Simulation summary

When In2SSe2 in P6_1 (temperature: 300) is calculated with Boltzmann equation in r2SCAN, the mean κ_lat at room temperature obtained by solving the phonon Boltzmann equation with r2SCAN force constants is 1.31 W/m·K, the smallest principal value of the lattice thermal conductivity tensor at room temperature calculated with the r²SCAN functional is 1.27 W/m·K, the κ_ph anisotropy (most conductive over least conductive direction) at room temperature in r2SCAN is 1.1, the mean relative phonon linewidth at room temperature (r2SCAN) is 3.1 % and the ratio of coherence conductivity κ_c to total lattice thermal conductivity κ_L at room temperature (BTE with the r2SCAN functional) is 12.33 %. When Ge2S3 in C2 (temperature: 300) is calculated with Boltzmann equation in r2SCAN+D4, the mean κ_lat at room temperature obtained by solving the phonon Boltzmann equation with r2SCAN force constants is 2.57 W/m·K, the minimum over directions of the lattice thermal conductivity κ_l at room temperature from r2SCAN Boltzmann transport is 1.08 W/m·K, the lattice thermal conductivity anisotropy κ_max/κ_min at room temperature (dispersion-corrected r2SCAN) is 3.22, the mean fractional phonon linewidth ⟨Γ/ω⟩ at room temperature from vdW-corrected r²SCAN is 1.3 % and the ratio of coherence conductivity κ_c to total lattice thermal conductivity κ_L at room temperature (BTE with the r2SCAN functional) is 3.00 %. We ran Boltzmann equation in r2SCAN on ZnInAsSe in Pmn21 (temperature: 300) and found that its mean κ_lat at room temperature obtained by solving the phonon Boltzmann equation with r2SCAN force constants is 9.92 W/m·K, its minimum over directions of the lattice thermal conductivity κ_l at room temperature from r2SCAN Boltzmann transport is 9.29 W/m·K, its max/min LTC anisotropy at room temperature (DFT-r2SCAN + BTE) is 1.11 and its mean relative phonon linewidth at room temperature (r2SCAN) is 1.2 %. We ran Boltzmann equation in r2SCAN on Zr3GeO8 in I-42m (temperature: 300, grain: 1) and found that its mean κ_lat at room temperature obtained by solving the phonon Boltzmann equation with r2SCAN force constants is 4.61 W/m·K, its minimum over directions of the lattice thermal conductivity κ_l at room temperature from r2SCAN Boltzmann transport is 3.95 W/m·K, its max/min LTC anisotropy at room temperature (DFT-r2SCAN + BTE) is 1.25, its average phonon broadening relative to mode frequency at room temperature from the BTE with the r2SCAN functional is 2.33 %, its ratio of coherence conductivity κ_c to total lattice thermal conductivity κ_L at room temperature (BTE with the r2SCAN functional) is 10.81 % and its r2SCAN-BTE mean phonon thermal conductivity κ_ph at room temperature with 1 nm grains is 1.14 W/m·K. We ran Boltzmann equation in r2SCAN+rVV10 on ordered Mg0.5Cd0.5Se in Pna2_1 (temperature: 300) and found that its mean κ_lat at room temperature obtained by solving the phonon Boltzmann equation with r2SCAN force constants is 4.19 W/m·K, its minimum over directions of the lattice thermal conductivity κ_l at room temperature from r2SCAN Boltzmann transport is 3.84 W/m·K, its max/min LTC anisotropy at room temperature (DFT-r2SCAN + BTE) is 1.23, its average phonon broadening relative to mode frequency at room temperature from the BTE with the r2SCAN functional is 1.21 % and its ratio of coherence conductivity κ_c to total lattice thermal conductivity κ_L at room temperature (BTE with the r2SCAN functional) is 2.41 %. We ran Boltzmann equation in r2SCAN on HfO4Rb4 in P-1 (temperature: 300) and found that its mean κ_lat at room temperature obtained by solving the phonon Boltzmann equation with r2SCAN force constants is 0.84 W/m·K, its smallest principal value of the lattice thermal conductivity tensor at room temperature calculated with the r²SCAN functional is 0.77 W/m·K, its max/min LTC anisotropy at room temperature (DFT-r2SCAN + BTE) is 1.27, its average phonon broadening relative to mode frequency at room temperature from the BTE with the r2SCAN functional is 6.29 % and its ratio of coherence conductivity κ_c to total lattice thermal conductivity κ_L at room temperature (BTE with the r2SCAN functional) is 34.04 %. When CuInMg2S4 in Pmn2_1 (temperature: 300) is calculated with Boltzmann equation in r2SCAN, the mean κ_lat at room temperature obtained by solving the phonon Boltzmann equation with r2SCAN force constants is 6.29 W/m·K, the minimum over directions of the lattice thermal conductivity κ_l at room temperature from r2SCAN Boltzmann transport is 5.40 W/m·K, the max/min LTC anisotropy at room temperature (DFT-r2SCAN + BTE) is 1.28, the mean relative phonon linewidth at room temperature (r2SCAN) is 2.2 % and the relative coherence contribution to the lattice thermal conductivity at room temperature (r2SCAN) is 2.85 %. When alpha-Mg3Sb2 (temperature: 300) is calculated with Boltzmann equation in r2SCAN+rVV10, the mean κ_lat at room temperature obtained by solving the phonon Boltzmann equation with r2SCAN force constants is 1.57 W/m·K, the minimum over directions of the lattice thermal conductivity κ_l at room temperature from r2SCAN Boltzmann transport is 1.55 W/m·K, the max/min LTC anisotropy at room temperature (DFT-r2SCAN + BTE) is 1.03, the average phonon broadening relative to mode frequency at room temperature from the BTE with the r2SCAN functional is 6.02 % and the ratio of coherence conductivity κ_c to total lattice thermal conductivity κ_L at room temperature (BTE with the r2SCAN functional) is 8.66 %. Measurements on it find a thermal conductivity of 1.4 W/(m K) (300 K, lattice part, p-type, approximate). When InScTe3 in R3m (temperature: 300, grain: 20) is calculated with Boltzmann equation in r2SCAN+rVV10, the mean κ_lat at room temperature obtained by solving the phonon Boltzmann equation with r2SCAN force constants is 4.38 W/m·K, the minimum over directions of the lattice thermal conductivity κ_l at room temperature from r2SCAN Boltzmann transport is 1.46 W/m·K, the max/min LTC anisotropy at room temperature (DFT-r2SCAN + BTE) is 3.99, the average phonon broadening relative to mode frequency at room temperature from the BTE with the r2SCAN functional is 1.23 %, the ratio of coherence conductivity κ_c to total lattice thermal conductivity κ_L at room temperature (BTE with the r2SCAN functional) is 0.91 % and the average lattice thermal conductivity at room temperature for a grain size of 20 nm (r2SCAN) is 1.48 W/m·K. When Si (temperature: 300) is calculated with Boltzmann equation in r2SCAN, the mean κ_lat at room temperature obtained by solving the phonon Boltzmann equation with r2SCAN force constants is 162.91 W/m·K, the minimum over directions of the lattice thermal conductivity κ_l at room temperature from r2SCAN Boltzmann transport is 162.91 W/m·K, the max/min LTC anisotropy at room temperature (DFT-r2SCAN + BTE) is 1.00, the average phonon broadening relative to mode frequency at room temperature from the BTE with the r2SCAN functional is 0.28 % and the ratio of coherence conductivity κ_c to total lattice thermal conductivity κ_L at room temperature (BTE with the r2SCAN functional) is 0.52 %. When it is measured, the thermal conductivity is 150 W/(m K) (bulk). We ran Boltzmann equation in r2SCAN+rVV10 on BiS3Sc in Pnma (temperature: 300) and found that its mean κ_lat at room temperature obtained by solving the phonon Boltzmann equation with r2SCAN force constants is 2.73 W/m·K, its minimum over directions of the lattice thermal conductivity κ_l at room temperature from r2SCAN Boltzmann transport is 1.26 W/m·K, its max/min LTC anisotropy at room temperature (DFT-r2SCAN + BTE) is 4.21, its mean fractional phonon linewidth ⟨Γ/ω⟩ at room temperature from vdW-corrected r²SCAN is 2.1 % and its off-diagonal share of the phonon thermal conductivity at room temperature (r2SCAN including dispersion interactions) is 7.70 %. We ran Boltzmann equation in r2SCAN on Na2O3S in P-3 and found that its mean κ_lat at room temperature obtained by solving the phonon Boltzmann equation with r2SCAN force constants is 1.19 W/m·K, its minimum over directions of the lattice thermal conductivity κ_l at room temperature from r2SCAN Boltzmann transport is 0.92 W/m·K, its max/min LTC anisotropy at room temperature (DFT-r2SCAN + BTE) is 1.45, its average phonon broadening relative to mode frequency at room temperature from the BTE with the r2SCAN functional is 7.60 % and its ratio of coherence conductivity κ_c to total lattice thermal conductivity κ_L at room temperature (BTE with the r2SCAN functional) is 39.03 %. We ran Boltzmann equation in r2SCAN on MgO3Zr in R-3 (temperature: 300) and found that its mean κ_lat at room temperature obtained by solving the phonon Boltzmann equation with r2SCAN force constants is 8.96 W/m·K, its smallest principal value of the lattice thermal conductivity tensor at room temperature calculated with the r²SCAN functional is 8.79 W/m·K, its κ_ph anisotropy (most conductive over least conductive direction) at room temperature in r2SCAN is 1.06, its mean relative phonon linewidth at room temperature (r2SCAN) is 1.9 % and its ratio of coherence conductivity κ_c to total lattice thermal conductivity κ_L at room temperature (BTE with the r2SCAN functional) is 4.52 %. We ran Boltzmann equation in r2SCAN on Cd2HgTe3 in Cmc2_1 (temperature: 300) and found that its mean κ_lat at room temperature obtained by solving the phonon Boltzmann equation with r2SCAN force constants is 0.98 W/m·K, its minimum over directions of the lattice thermal conductivity κ_l at room temperature from r2SCAN Boltzmann transport is 0.89 W/m·K, its max/min LTC anisotropy at room temperature (DFT-r2SCAN + BTE) is 1.25, its average phonon broadening relative to mode frequency at room temperature from the BTE with the r2SCAN functional is 5.63 % and its ratio of coherence conductivity κ_c to total lattice thermal conductivity κ_L at room temperature (BTE with the r2SCAN functional) is 10.65 %. When AsMg2N3 in Cmc2_1 (temperature: 300, grain: 40) is calculated with Boltzmann equation in r2SCAN, the mean κ_lat at room temperature obtained by solving the phonon Boltzmann equation with r2SCAN force constants is 43.24 W/m·K, the minimum over directions of the lattice thermal conductivity κ_l at room temperature from r2SCAN Boltzmann transport is 39.52 W/m·K, the max/min LTC anisotropy at room temperature (DFT-r2SCAN + BTE) is 1.24, the average phonon broadening relative to mode frequency at room temperature from the BTE with the r2SCAN functional is 0.62 %, the ratio of coherence conductivity κ_c to total lattice thermal conductivity κ_L at room temperature (BTE with the r2SCAN functional) is 0.62 % and the r2SCAN-BTE mean phonon thermal conductivity κ_ph at room temperature with 40 nm grains is 14.27 W/m·K. We ran Boltzmann equation in r2SCAN on Mg3TeSe2 in Cmc21 (temperature: 300, grain: 20) and found that its mean κ_lat at room temperature obtained by solving the phonon Boltzmann equation with r2SCAN force constants is 9.59 W/m·K, its minimum over directions of the lattice thermal conductivity κ_l at room temperature from r2SCAN Boltzmann transport is 8.56 W/m·K, its max/min LTC anisotropy at room temperature (DFT-r2SCAN + BTE) is 1.31, its average phonon broadening relative to mode frequency at room temperature from the BTE with the r2SCAN functional is 0.77 %, its ratio of coherence conductivity κ_c to total lattice thermal conductivity κ_L at room temperature (BTE with the r2SCAN functional) is 1.05 % and its average lattice thermal conductivity at room temperature for a grain size of 20 nm (r2SCAN) is 2.47 W/m·K. We ran Boltzmann equation in r2SCAN+rVV10 on SeTe2Zn3 in Imm2 (temperature: 300) and found that its mean κ_lat at room temperature obtained by solving the phonon Boltzmann equation with r2SCAN force constants is 11.85 W/m·K, its minimum over directions of the lattice thermal conductivity κ_l at room temperature from r2SCAN Boltzmann transport is 11.44 W/m·K, its max/min LTC anisotropy at room temperature (DFT-r2SCAN + BTE) is 1.07, its average phonon broadening relative to mode frequency at room temperature from the BTE with the r2SCAN functional is 0.97 % and its ratio of coherence conductivity κ_c to total lattice thermal conductivity κ_L at room temperature (BTE with the r2SCAN functional) is 0.78 %. We ran Boltzmann equation in r2SCAN on ordered Cu2Cd0.5Zn0.5SnS4 in P-42m and found that its mean κ_lat at room temperature obtained by solving the phonon Boltzmann equation with r2SCAN force constants is 6.94 W/m·K, its minimum over directions of the lattice thermal conductivity κ_l at room temperature from r2SCAN Boltzmann transport is 5.97 W/m·K, its max/min LTC anisotropy at room temperature (DFT-r2SCAN + BTE) is 1.24, its average phonon broadening relative to mode frequency at room temperature from the BTE with the r2SCAN functional is 2.03 % and its ratio of coherence conductivity κ_c to total lattice thermal conductivity κ_L at room temperature (BTE with the r2SCAN functional) is 3.18 %. We ran Boltzmann equation in r2SCAN+rVV10 on CdBeSe2 in I-42d (temperature: 300) and found that its mean κ_lat at room temperature obtained by solving the phonon Boltzmann equation with r2SCAN force constants is 7.29 W/m·K, its minimum over directions of the lattice thermal conductivity κ_l at room temperature from r2SCAN Boltzmann transport is 6.31 W/m·K, its max/min LTC anisotropy at room temperature (DFT-r2SCAN + BTE) is 1.23, its average phonon broadening relative to mode frequency at room temperature from the BTE with the r2SCAN functional is 0.88 % and its ratio of coherence conductivity κ_c to total lattice thermal conductivity κ_L at room temperature (BTE with the r2SCAN functional) is 1.56 %. When SiTeY2 in I4_1/amd (temperature: 300, grain: 50) is calculated with Boltzmann equation in r2SCAN (remark: without scattering by electrons; metallic, and in good metals electrons carry most of the heat; the lattice part leaves out scattering by electrons, so may be too high), the mean κ_lat at room temperature obtained by solving the phonon Boltzmann equation with r2SCAN force constants is 11.44 W/m·K, the minimum over directions of the lattice thermal conductivity κ_l at room temperature from r2SCAN Boltzmann transport is 8.79 W/m·K, the max/min LTC anisotropy at room temperature (DFT-r2SCAN + BTE) is 1.45 and the average lattice thermal conductivity at room temperature for a grain size of 50 nm (r2SCAN) is 6 W/m·K. When ordered Mg0.8Cd0.2Se in Cmc2_1 (temperature: 300) is calculated with Boltzmann equation in r2SCAN, the mean κ_lat at room temperature obtained by solving the phonon Boltzmann equation with r2SCAN force constants is 6.17 W/m·K, the minimum over directions of the lattice thermal conductivity κ_l at room temperature from r2SCAN Boltzmann transport is 4.89 W/m·K, the max/min LTC anisotropy at room temperature (DFT-r2SCAN + BTE) is 1.62, the average phonon broadening relative to mode frequency at room temperature from the BTE with the r2SCAN functional is 0.93 % and the ratio of coherence conductivity κ_c to total lattice thermal conductivity κ_L at room temperature (BTE with the r2SCAN functional) is 2.91 %. When Cu2MgSiSe3S in Cm is calculated with Boltzmann equation in r2SCAN, the mean κ_lat at room temperature obtained by solving the phonon Boltzmann equation with r2SCAN force constants is 4.60 W/m·K, the minimum over directions of the lattice thermal conductivity κ_l at room temperature from r2SCAN Boltzmann transport is 4.37 W/m·K, the max/min LTC anisotropy at room temperature (DFT-r2SCAN + BTE) is 1.13, the average phonon broadening relative to mode frequency at room temperature from the BTE with the r2SCAN functional is 2.52 % and the ratio of coherence conductivity κ_c to total lattice thermal conductivity κ_L at room temperature (BTE with the r2SCAN functional) is 2.28 %. We ran Boltzmann equation in r2SCAN on BPSi2 in R3m (temperature: 300, grain: 20) (remark: without scattering by electrons) and found that its mean κ_lat at room temperature obtained by solving the phonon Boltzmann equation with r2SCAN force constants is 70.88 W/m·K, its minimum over directions of the lattice thermal conductivity κ_l at room temperature from r2SCAN Boltzmann transport is 66.32 W/m·K, its max/min LTC anisotropy at room temperature (DFT-r2SCAN + BTE) is 1.21 and its average lattice thermal conductivity at room temperature for a grain size of 20 nm (r2SCAN) is 13.8 W/m·K. When stannite CdCu2SiTe4 in I-42m (temperature: 300, grain: 50) is calculated with Boltzmann equation in r2SCAN, the mean κ_lat at room temperature obtained by solving the phonon Boltzmann equation with r2SCAN force constants is 4.87 W/m·K, the minimum over directions of the lattice thermal conductivity κ_l at room temperature from r2SCAN Boltzmann transport is 4.11 W/m·K, the max/min LTC anisotropy at room temperature (DFT-r2SCAN + BTE) is 1.28, the average phonon broadening relative to mode frequency at room temperature from the BTE with the r2SCAN functional is 1.52 %, the ratio of coherence conductivity κ_c to total lattice thermal conductivity κ_L at room temperature (BTE with the r2SCAN functional) is 1.97 % and the r2SCAN-BTE mean phonon thermal conductivity κ_ph at room temperature with 50 nm grains is 1.88 W/m·K. We ran Boltzmann equation in r2SCAN+rVV10 on InSiSe3 in R-3 (temperature: 300) and found that its mean κ_lat at room temperature obtained by solving the phonon Boltzmann equation with r2SCAN force constants is 3.29 W/m·K, its minimum over directions of the lattice thermal conductivity κ_l at room temperature from r2SCAN Boltzmann transport is 1.34 W/m·K, its lattice thermal conductivity anisotropy κ_max/κ_min at room temperature (dispersion-corrected r2SCAN) is 3.16, its mean fractional phonon linewidth ⟨Γ/ω⟩ at room temperature from vdW-corrected r²SCAN is 1.7 % and its ratio of coherence conductivity κ_c to total lattice thermal conductivity κ_L at room temperature (BTE with the r2SCAN functional) is 3.61 %. We ran Boltzmann equation in r2SCAN+rVV10 on Cd2MgSe3 in Cmc2_1 (temperature: 300) and found that its mean κ_lat at room temperature obtained by solving the phonon Boltzmann equation with r2SCAN force constants is 3.81 W/m·K, its minimum over directions of the lattice thermal conductivity κ_l at room temperature from r2SCAN Boltzmann transport is 3.50 W/m·K, its max/min LTC anisotropy at room temperature (DFT-r2SCAN + BTE) is 1.25, its average phonon broadening relative to mode frequency at room temperature from the BTE with the r2SCAN functional is 1.70 % and its ratio of coherence conductivity κ_c to total lattice thermal conductivity κ_L at room temperature (BTE with the r2SCAN functional) is 2.45 %. When NaCuSe2 in P21/c (temperature: 300) is calculated with Boltzmann equation in r2SCAN+rVV10, the mean κ_lat at room temperature obtained by solving the phonon Boltzmann equation with r2SCAN force constants is 0.81 W/m·K, the minimum over directions of the lattice thermal conductivity κ_l at room temperature from r2SCAN Boltzmann transport is 0.49 W/m·K, the max/min LTC anisotropy at room temperature (DFT-r2SCAN + BTE) is 2.03, the average phonon broadening relative to mode frequency at room temperature from the BTE with the r2SCAN functional is 6.68 % and the ratio of coherence conductivity κ_c to total lattice thermal conductivity κ_L at room temperature (BTE with the r2SCAN functional) is 22.18 %. When M'-O4TaTb (temperature: 300) is calculated with Boltzmann equation in r2SCAN, the mean κ_lat at room temperature obtained by solving the phonon Boltzmann equation with r2SCAN force constants is 7.30 W/m·K, the smallest principal value of the lattice thermal conductivity tensor at room temperature calculated with the r²SCAN functional is 5.36 W/m·K, the max/min LTC anisotropy at room temperature (DFT-r2SCAN + BTE) is 1.69, the average phonon broadening relative to mode frequency at room temperature from the BTE with the r2SCAN functional is 1.85 % and the ratio of coherence conductivity κ_c to total lattice thermal conductivity κ_L at room temperature (BTE with the r2SCAN functional) is 4.16 %. We ran Boltzmann equation in r2SCAN+rVV10 on HgMg2S3 in Cmc2_1 (temperature: 300) and found that its mean κ_lat at room temperature obtained by solving the phonon Boltzmann equation with r2SCAN force constants is 2.30 W/m·K, its lowest directional κ_L at room temperature (r2SCAN+vdW) is 1.91 W/m·K, its max/min LTC anisotropy at room temperature (DFT-r2SCAN + BTE) is 1.53, its average phonon broadening relative to mode frequency at room temperature from the BTE with the r2SCAN functional is 2.63 % and its ratio of coherence conductivity κ_c to total lattice thermal conductivity κ_L at room temperature (BTE with the r2SCAN functional) is 7.67 %. When CuHfRbTe3 in Pnma (temperature: 300, grain: 20) is calculated with Boltzmann equation in r2SCAN, the mean κ_lat at room temperature obtained by solving the phonon Boltzmann equation with r2SCAN force constants is 0.99 W/m·K, the minimum over directions of the lattice thermal conductivity κ_l at room temperature from r2SCAN Boltzmann transport is 0.33 W/m·K, the max/min LTC anisotropy at room temperature (DFT-r2SCAN + BTE) is 5.34, the average phonon broadening relative to mode frequency at room temperature from the BTE with the r2SCAN functional is 3.15 %, the ratio of coherence conductivity κ_c to total lattice thermal conductivity κ_L at room temperature (BTE with the r2SCAN functional) is 12.14 % and the average lattice thermal conductivity at room temperature for a grain size of 20 nm (r2SCAN) is 0.655 W/m·K. We ran Boltzmann equation in r2SCAN+rVV10 on GeInSe3 in R-3 (temperature: 300) and found that its mean κ_lat at room temperature obtained by solving the phonon Boltzmann equation with r2SCAN force constants is 3.50 W/m·K, its minimum over directions of the lattice thermal conductivity κ_l at room temperature from r2SCAN Boltzmann transport is 1.20 W/m·K, its max/min LTC anisotropy at room temperature (DFT-r2SCAN + BTE) is 3.88, its average phonon broadening relative to mode frequency at room temperature from the BTE with the r2SCAN functional is 1.85 % and its ratio of coherence conductivity κ_c to total lattice thermal conductivity κ_L at room temperature (BTE with the r2SCAN functional) is 3.33 %. When chalcopyrite As2MgSn (temperature: 300, grain: 2) is calculated with Boltzmann equation in r2SCAN+rVV10, the mean κ_lat at room temperature obtained by solving the phonon Boltzmann equation with r2SCAN force constants is 12.99 W/m·K, the minimum over directions of the lattice thermal conductivity κ_l at room temperature from r2SCAN Boltzmann transport is 12.78 W/m·K, the max/min LTC anisotropy at room temperature (DFT-r2SCAN + BTE) is 1.05, the average phonon broadening relative to mode frequency at room temperature from the BTE with the r2SCAN functional is 0.77 %, the ratio of coherence conductivity κ_c to total lattice thermal conductivity κ_L at room temperature (BTE with the r2SCAN functional) is 0.94 % and the r2SCAN-BTE mean phonon thermal conductivity κ_ph at room temperature with 2 nm grains is 0.626 W/m·K.